Computed values

An O atom (bonded to 1 Ga and 2 Zn; 2.49 Å from the defect) at an O vacancy (charge 0; the missing O was bonded to 2 Ga and 1 Zn; nearest metals Ga at 1.7 Å, Ga at 1.8 Å, Zn at 1.9 Å, Zn at 2.9 Å and Zn at 3.6 Å) in a-InGaZnO4 (low density, 5.24 g/cc) was studied in LAK on r2SCAN geometries (remark: such values missed their lab check; a learned potential made the glass; the sign means little, as η is near 1), where its quadrupole coupling C_Q of ¹⁷O equals -5.15 MHz.